Simulation summary

Calculations on BaLa4Al3Si7 in P-6m2 with DFT (PBEsol) yield an average volume per atom of 22 A^3/atom.